First-principles data

wurtzite AlN with Ca on 8.33% of the cation sites and O on 8.33% of the anion sites, zero stress, single Al44Ca4N44O4 SQS, monodomain state by DFT (LDA) (remark: not checked against measurements) → piezoelectric tensor component e33 1.82 C/m2, piezoelectric tensor component e31 -0.71 C/m2, piezoelectric tensor component e15 -0.38 C/m2, e31,f -1.40 C/m2
Gd,Ta-codoped polar orthorhombic Hf0.5Zr0.5O2 (Pca2₁) with 3.12% Gd and 3.12% Ta on the cation sites, at zero stress, single quasirandom Hf15Zr15GdTaO64 supercell without domain walls, tensor axes: 1 long axis, 3 along P (P = 0 in fluorite) by DFT (LDA) (remark: not checked against measurements) → piezoelectric tensor component e33 -1.66 C/m2, piezoelectric tensor component e31 -1.33 C/m2, piezoelectric tensor component e32 -1.54 C/m2, piezoelectric tensor component e15 -0.18 C/m2, piezoelectric tensor component e24 0.76 C/m2
nickel-doped Hf0.5Zr0.5O2 in the polar Pca2_1 phase, Ni on 9.38% of cation sites with compensating V_O on 4.69% of O sites, at zero stress, single quasirandom Zr15Hf14Ni3O61 supercell without domain walls, tensor axes: 1 long axis, 3 along P (P = 0 in fluorite) by r2SCAN+rVV10 (remark: not checked against measurements) → piezoelectric tensor component e33 -1.04 C/m2, piezoelectric tensor component e31 -0.24 C/m2, piezoelectric tensor component e32 -0.93 C/m2, piezoelectric tensor component e15 0.08 C/m2, piezoelectric tensor component e24 0.92 C/m2
Zn/Si co-substituted wurtzite AlN with cation-site fractions of 12.5% Zn and 12.5% Si, zero stress, single Al36Zn6Si6N48 SQS, monodomain state by DFT-PBEsol (remark: not checked against measurements) → piezoelectric tensor component e33 1.35 C/m2, piezoelectric tensor component e31 -0.59 C/m2, piezoelectric tensor component e15 -0.35 C/m2, e31,f -0.99 C/m2
AlN (wurtzite), B content 8.33% of cation sites, (0001) monodomain film, in-plane biaxial strain -3%, a single quasi-random Al44B4N48 configuration by r2SCAN+rVV10 (remark: not checked against measurements) → piezoelectric tensor component e33 0.70 C/m2, piezoelectric tensor component e31 -0.73 C/m2, piezoelectric tensor component e15 -0.50 C/m2, e31,f -0.91 C/m2
wurtzite AlN with Sc on 16.7% of the cation sites, with the dopants filling whole columns along c, stress-free, Al40Sc8N48 cell, single domain by DFT-PBEsol → piezoelectric tensor component e33 2.09 C/m2, piezoelectric tensor component e31 -0.72 C/m2, piezoelectric tensor component e15 -0.31 C/m2, e31,f -1.64 C/m2
Li/In co-substituted wurtzite ZnO with cation-site fractions of 4.17% Li and 4.17% In, zero stress, single Zn44Li2In2O48 SQS, monodomain state by DFT-PBEsol (remark: not checked against measurements) → piezoelectric tensor component e33 1.31 C/m2, piezoelectric tensor component e31 -0.66 C/m2, piezoelectric tensor component e15 -0.50 C/m2, e31,f -1.33 C/m2
Pca2₁ ZrO2:N (3.12% anion-site substitution, 1.56% of O sites vacant for charge compensation), (111) layer strained +2% along both in-plane axes, Zr32O61N2 cell, single ferroelectric domain, long axis labeled 1, polarized along axis 3 relative to the fluorite structure by r2SCAN+rVV10 (remark: not checked against measurements) → piezoelectric tensor component e33 -1.19 C/m2, piezoelectric tensor component e31 -2.00 C/m2, piezoelectric tensor component e32 -1.79 C/m2, piezoelectric tensor component e15 -0.28 C/m2, piezoelectric tensor component e24 0.77 C/m2